Q: What does DFT (PBEsol) give for K₂ZnSiTe₄ (I4̄2m)?
A: The heat of formation is -0.58 eV atom⁻¹.

Task: estimate the r2SCAN+D3(BJ) result for VMoS₄ (Amm2) (remark: without LO-TO splitting).
Answer: maximum zone-center phonon frequency (no LO-TO splitting) 422 cm-1

Task: estimate the r2SCAN meta-GGA result for CuHg2AlSe4 (I-4).
Answer: cell volume per atom 25.2 Å³ per atom

Q: What does r2SCAN meta-GGA give for MgIn2S4 (P-42m) (on the lattice of MgIn2Se4) (remark: without LO-TO splitting)?
A: The maximum zone-center phonon frequency (no LO-TO splitting) is 295 cm-1.